Calculations on monoclinic SnSi6C (#6) with WC yield a volume of 18.4 Å3/atom.

Calculations on In3GaP2Sb2 (C2) with MN15 yield a calculated smallest valence-to-conduction band gap at the same k-point of 1.743 eV.